First-principles data

With MACE-MPA-0 (machine-learned potential), we obtain for the lithium aluminum lead oxide LiAlPb₂O₆ (R3) an elastic modulus C44 of 53.68 GPa, a Poisson's ratio νH in the Hill approximation of 0.212, a longitudinal acoustic velocity (polycrystalline average) of 4.621 km s⁻¹, an aggregate shear-wave velocity VS of 2.793 km s⁻¹ and a ΘD (elastic) of 400.6 K.

With DFT-PBEsol, we obtain for Cs2AgAuCl6 (I4/mmm) (+1.6% uniaxial strain along [001]) a calculated smallest direct gap of 0.621 eV.

Calculations on Ba₃GeTe₄ (P4/mmm) with DFT (LDA) yield a calculated smallest direct gap of 1.190 eV.

Calculations on AgLaOSe (P4/nmm) with DFT (LDA) yield a direction-averaged hole mass mh (harmonic mean) of 0.414 m0.

With PET-OMAD-S+D3(BJ) (machine-learned potential), we obtain for Bi₄SSe₃Te₂ (R3m) an atomic volume of 27.7 Å³/atom.

With SevenNet-0 (machine-learned potential), we obtain for intermetallic Sc₂CoAgAl₄ (Amm2) a bulk modulus B of 98 GPa.

Calculations on FeRuPt4Ni4 (P4mm) with rMS-RPBEl yield a calculated band gap of 0.00 eV.

Calculations on ZnTe (P6422) (-3% biaxial strain in the (10-10) plane, other dimensions held) with DFT-HSE06 yield a CBM effective mass of 0.10 m0. Experimentally, unstrained ZnTe (F-43m) has an electron mass of 0.124 m_e (conduction band edge).